compound; case; method; remark; result
amorphous gallium zinc oxide with an atomic Ga:Zn ratio of 1:1; "Zn atom (bonded to 4 O and 1 H; to 4 O without the defect; 1.73 Å from the defect) at an O vacancy with one H 2.2 Å away (charge -1; as H on metal; the missing O was bonded to 2 Ga and 2 Zn; the metals nearest to the vacant site are Ga at 1.4 Å, Ga at 1.6 Å, Zn at 2.1 Å, Zn at 2.6 Å and Zn at 2.7 Å)"; r2SCAN; "not checked against measurements; a learned potential made the glass; metals trap two of the electrons; without the cell's charged background, about 0.2 eV higher per unit of positive charge; with the core hole its sign may differ"; "Zn 1s binding energy shift without final-state effects, relative to the Zn average in the defect-free film 0.08 eV; initial-state Zn 1s core-level binding energy shift relative to the same atom in the defect-free structure -0.14 eV"
a-InGaZnO (In:Ga:Zn = 4:1:1); "Zn atom (bonded to 4 O; 4.00 Å from the defect) at an O vacancy (charge 0; the missing O was bonded to 4 In; nearest metals In at 1.8 Å, In at 2.1 Å, In at 2.2 Å, In at 2.8 Å and In at 3.5 Å)"; r2SCAN; "not checked against measurements; a learned potential made the glass; includes a lasting rearrangement of the glass; with the core hole its sign may differ"; "Zn 1s binding energy shift without final-state effects, relative to the Zn average in the defect-free film -0.05 eV; initial-state Zn 1s core-level binding energy shift relative to the same atom in the defect-free structure 0.00 eV"
a-InGaZnO (In:Ga:Zn = 1:2:1); "Zn atom (bonded to 4 O; 3.27 Å from the defect) at interstitial H (charge -1; as a hydroxyl; nearest metals Ga at 2.3 Å, Ga at 2.3 Å, Zn at 2.8 Å, Zn at 3.0 Å and In at 3.0 Å)"; r2SCAN; "not checked against measurements; a learned potential made the glass; metals trap two of the electrons, and in HSE06 such forms are almost never as stable as charge +1; includes a lasting rearrangement of the glass; without the cell's charged background, about 0.2 eV higher per unit of positive charge; with the core hole its sign may differ"; "Zn 1s binding energy shift without final-state effects, relative to the Zn average in the defect-free film -0.66 eV; initial-state Zn 1s core-level binding energy shift relative to the same atom in the defect-free structure 0.02 eV"
a-InGaZnO (In:Ga:Zn = 1:3:6); "Zn atom (bonded to 4 O; 3.38 Å from the defect) at interstitial H (charge -1; as a hydroxyl; nearest metals Zn at 2.4 Å, Ga at 2.4 Å, Ga at 2.6 Å, Ga at 2.8 Å and Zn at 3.1 Å)"; r2SCAN; "not checked against measurements; a learned potential made the glass; metals trap two of the electrons, and in HSE06 such forms are almost never as stable as charge +1; without the cell's charged background, about 0.2 eV higher per unit of positive charge; with the core hole its sign may differ"; "Zn 1s binding energy shift without final-state effects, relative to the Zn average in the defect-free film 0.31 eV; initial-state Zn 1s core-level binding energy shift relative to the same atom in the defect-free structure 0.08 eV"
amorphous In-Zn oxide (In:Zn = 1:5); "Zn atom (neighbours O at 1.87, 1.92, 2.11 and 2.17 Å; nearest metal Zn at 3.07 Å; 2.75 Å from the defect) at interstitial H (charge +1; as a hydroxyl; nearest metals Zn at 2.3 Å, Zn at 2.4 Å, Zn at 2.8 Å, Zn at 2.8 Å and Zn at 2.8 Å)"; r2SCAN; "not checked against measurements; a learned potential made the glass; without the cell's charged background, about 0.2 eV higher per unit of positive charge; with the core hole its sign may differ"; "Zn 1s binding energy shift without final-state effects, relative to the Zn average in the defect-free film 0.53 eV; initial-state Zn 1s core-level binding energy shift relative to the same atom in the defect-free structure 0.35 eV"
a-InGaZnO (In:Ga:Zn = 1:1:4); "Zn atom (bonded to 4 O; 3.97 Å from the defect) at an O vacancy (charge +2; the missing O was bonded to 4 Zn; nearest metals Zn at 1.9 Å, Zn at 2.0 Å, Zn at 2.2 Å, Zn at 2.5 Å and Zn at 3.4 Å)"; r2SCAN; "not checked against measurements; a learned potential made the glass; includes a lasting rearrangement of the glass; without the cell's charged background, about 0.2 eV higher per unit of positive charge; with the core hole its sign may differ"; "Zn 1s binding energy shift without final-state effects, relative to the Zn average in the defect-free film 0.19 eV; initial-state Zn 1s core-level binding energy shift relative to the same atom in the defect-free structure 0.12 eV"
amorphous gallium zinc oxide with an atomic Ga:Zn ratio of 1:5; "Zn atom (bonded to 4 O; 2.45 Å from the defect) at interstitial H (charge +1; as a hydroxyl; nearest metals Zn at 2.4 Å, Zn at 2.5 Å, Zn at 2.5 Å, Zn at 2.6 Å and Zn at 2.8 Å)"; r2SCAN; "not checked against measurements; a learned potential made the glass; includes a lasting rearrangement of the glass; without the cell's charged background, about 0.2 eV higher per unit of positive charge; with the core hole its sign may differ"; "Zn 1s binding energy shift without final-state effects, relative to the Zn average in the defect-free film 0.32 eV; initial-state Zn 1s core-level binding energy shift relative to the same atom in the defect-free structure 0.32 eV"
amorphous In-Ga-Zn oxide (In:Ga:Zn = 1:1:2); "Zn atom (bonded to 5 O; 2.00 Å from the defect) at an O vacancy with one H 4.3 Å away (charge -1; as H on metal; the missing O was bonded to 2 In and 2 Zn; the metals nearest to the vacant site are In at 1.7 Å, Zn at 1.9 Å, Zn at 2.0 Å, Zn at 2.6 Å and Zn at 3.3 Å)"; r2SCAN; "not checked against measurements; a learned potential made the glass; it may ionize in a larger cell; metals trap two of the electrons, and in HSE06 such forms are almost never as stable as charge +1; includes a lasting rearrangement of the glass; without the cell's charged background, about 0.2 eV higher per unit of positive charge; with the core hole its sign may differ"; "Zn 1s binding energy shift without final-state effects, relative to the Zn average in the defect-free film 0.17 eV; initial-state Zn 1s core-level binding energy shift relative to the same atom in the defect-free structure 0.00 eV"
amorphous gallium zinc oxide with an atomic Ga:Zn ratio of 2:1; "Zn atom (neighbours O at 1.98, 2.00, 2.11, 2.24, 2.29 and 2.47 Å; nearest metal Zn at 2.87 Å), defect-free, melt-quenched sample 3"; r2SCAN; "not checked against measurements; a learned potential made the glass"; Zn 1s binding energy shift without final-state effects, relative to the Zn average in the defect-free film 0.02 eV
a-InGaZnO (In:Ga:Zn = 2:1:1); "Zn atom (bonded to 3 O; 3.90 Å from the defect) at an O vacancy holding one H (charge -1; as H on metal; the missing O was bonded to 1 In, 1 Ga and 1 Zn; nearest metals Ga at 1.5 Å, In at 1.9 Å, Zn at 2.4 Å, Ga at 3.4 Å and Ga at 3.6 Å)"; r2SCAN; "not checked against measurements; a learned potential made the glass; it may ionize in a larger cell; metals trap two of the electrons, and in HSE06 such forms are almost never as stable as charge +1; without the cell's charged background, about 0.2 eV higher per unit of positive charge; with the core hole its sign may differ"; "Zn 1s binding energy shift without final-state effects, relative to the Zn average in the defect-free film 0.38 eV; initial-state Zn 1s core-level binding energy shift relative to the same atom in the defect-free structure -0.07 eV"
amorphous indium zinc oxide with an atomic In:Zn ratio of 1:2; "Zn atom (bonded to 4 O; 2.57 Å from the defect) at interstitial H (charge +1; as a hydroxyl; nearest metals Zn at 2.4 Å, Zn at 2.4 Å, Zn at 2.5 Å, Zn at 2.6 Å and In at 2.6 Å)"; r2SCAN; "not checked against measurements; a learned potential made the glass; without the cell's charged background, about 0.2 eV higher per unit of positive charge; with the core hole its sign may differ"; "Zn 1s binding energy shift without final-state effects, relative to the Zn average in the defect-free film 0.31 eV; initial-state Zn 1s core-level binding energy shift relative to the same atom in the defect-free structure 0.14 eV"
a-InGaZnO (In:Ga:Zn = 2:3:1); "Zn atom (bonded to 4 O; 3.49 Å from the defect) at an O vacancy (charge 0; the missing O was bonded to 1 In and 2 Ga; nearest metals In at 1.3 Å, Ga at 1.8 Å, Ga at 2.4 Å, In at 3.3 Å and Zn at 3.5 Å)"; r2SCAN; "not checked against measurements; a learned potential made the glass; with the core hole its sign may differ"; "Zn 1s binding energy shift without final-state effects, relative to the Zn average in the defect-free film -0.33 eV; initial-state Zn 1s core-level binding energy shift relative to the same atom in the defect-free structure -0.05 eV"
reduced-density amorphous InGaZnO4 (ρ = 5.53 g cm⁻³); "Zn atom (bonded to 4 O; 3.50 Å from the defect) at an O vacancy with one H 2.6 Å away (charge -1; as H on metal; the missing O was bonded to 2 In and 1 Zn; the metals nearest to the vacant site are In at 1.5 Å, In at 1.9 Å, Zn at 3.3 Å, Zn at 3.4 Å and Zn at 3.5 Å)"; r2SCAN; "not checked against measurements; a learned potential made the glass; the structure isn't a minimum in HSE06; metals trap two of the electrons, and in HSE06 such forms are almost never as stable as charge +1; without the cell's charged background, about 0.2 eV higher per unit of positive charge; with the core hole its sign may differ"; "Zn 1s binding energy shift without final-state effects, relative to the Zn average in the defect-free film 0.19 eV; initial-state Zn 1s core-level binding energy shift relative to the same atom in the defect-free structure 0.52 eV"
amorphous indium zinc oxide with an atomic In:Zn ratio of 2:1; "Zn atom (bonded to 4 O; 3.77 Å from the defect) at interstitial H (charge +1; as a hydroxyl; nearest metals In at 2.6 Å, In at 2.7 Å, In at 2.7 Å, Zn at 2.8 Å and In at 2.9 Å)"; r2SCAN; "not checked against measurements; a learned potential made the glass; includes a lasting rearrangement of the glass; without the cell's charged background, about 0.2 eV higher per unit of positive charge; with the core hole its sign may differ"; "Zn 1s binding energy shift without final-state effects, relative to the Zn average in the defect-free film 0.41 eV; initial-state Zn 1s core-level binding energy shift relative to the same atom in the defect-free structure -0.13 eV"
a-InGaZnO (In:Ga:Zn = 1:4:1); "Zn atom (bonded to 4 O; 3.24 Å from the defect) at an O vacancy holding one H (charge -1; as H on metal; the missing O was bonded to 1 In and 2 Ga; nearest metals Ga at 1.8 Å, Ga at 2.0 Å, In at 2.5 Å, Zn at 3.3 Å and Ga at 3.4 Å)"; r2SCAN; "not checked against measurements; a learned potential made the glass; it may ionize in a larger cell; metals trap two of the electrons, and in HSE06 such forms are almost never as stable as charge +1; without the cell's charged background, about 0.2 eV higher per unit of positive charge; with the core hole its sign may differ"; "Zn 1s binding energy shift without final-state effects, relative to the Zn average in the defect-free film -0.06 eV; initial-state Zn 1s core-level binding energy shift relative to the same atom in the defect-free structure -0.15 eV"
a-InGaZnO (In:Ga:Zn = 2:1:2); "Zn atom (bonded to 5 O; 2.49 Å from the defect) at interstitial H (charge +1; as a hydroxyl; nearest metals Zn at 2.3 Å, Ga at 2.5 Å, Zn at 2.5 Å, In at 2.7 Å and Ga at 2.9 Å)"; r2SCAN; "not checked against measurements; a learned potential made the glass; without the cell's charged background, about 0.2 eV higher per unit of positive charge; with the core hole its sign may differ"; "Zn 1s binding energy shift without final-state effects, relative to the Zn average in the defect-free film -0.19 eV; initial-state Zn 1s core-level binding energy shift relative to the same atom in the defect-free structure 0.05 eV"